rev-vdW-DF2 on r2SCAN+rVV10 geometries gives the reaction Al-N + HCl → Al-Cl + H-N of one molecule with one Al-N bond in amorphous Al3O3N (at one 1.87 Å bond picked for a low transition state, with the attacked Al bonded to 2 O and 2 N, and the leaving N to 4 Al at angles of 82°, 110° and 156° to the bond) (remark: the same calculation in r2SCAN+rVV10 missed its lab check on reaction energies; a learned potential made the glass; other bonds change too; the search is unsure in glasses with a metal; the molecule falls apart with no barrier) a reaction energy relative to the gas-phase molecule and the pristine glass (negative = exothermic) of 0.40 eV. HSE06 hybrid DFT predicts that interstitial H near the interface of SiO2 on Si(001) (2.7 Å into the amorphous SiO2 from interface 1, bonded to 1 O at charge +1, bonded to 1 Si at charge -1) (remark: one site in one model; one charge is only metastable; its depth differs with its charge; this method missed its lab check; includes rebonding) has a ΔQ = (Σ mi ΔR_i²)^½ between charge states +1 and 0 of 5.2 amu^½ Å.